Simulation summary

Q: What does TPSS give for SnTe2 [R-3m, no. 166] (remark: doubtful: it includes the strain energy of another functional's geometry)?
A: The relative energy (pyrite phase = 0) is 12.37 meV/atom.

Q: What does PET-OMat-S (machine-learned potential) give for NiSe2 [P-3m1, no. 164] (remark: doubtful: it includes the strain energy of another functional's geometry)?
A: The relative energy (pyrite phase = 0) is -49.13 meV/atom.